DFT results

formula & theory & remark & shortest interfacial Ir–Si bond, adsorbate Ir to surface Si [Å] & shortest Ir-Ir bond length at the adsorbate/surface interface [Å] & shortest interfacial Cl–Si bond, adsorbate Cl to surface Si [Å] & shortest interfacial Cl–Ir bond, adsorbate Cl to surface Ir [Å] & d$_{max}$(Ir-Cl) within the adsorbate [Å] \\
\hline
adsorbed IrCl3 on the Si-terminated (011) facet of IrSi (axes chosen so that b < a < c) & rev-vdW-DF2 & a bond is so stretched that an adsorbate may be little more than its pieces; some starts fell apart, so it may be short-lived & 2.25 & 2.73 & 2.15 & 2.58 & 2.36 \\